First-principles data

With r²SCAN, we obtain for SrRhCu<sub>4</sub> intermetallic [Cmmm] an E<sub>f</sub> of -0.14 eV atom⁻¹.